Simulation summary

HSE06 on r2SCAN geometries run on amorphous InGaZnO4 with a low mass density of 4.75 g cm⁻³, In atom (bonded to 6 O; 3.84 Å from the defect) at an O vacancy (charge 0; the missing O was bonded to 2 Ga and 1 Zn; nearest metals Zn at 1.3 Å, Ga at 1.6 Å, Ga at 1.7 Å, Ga at 3.5 Å and In at 3.8 Å) (remark: such values missed their lab check, which had only other elements; a learned potential made the glass; the sign means little, as η is near 1) finished: C_Q(¹¹⁵In) = 247 MHz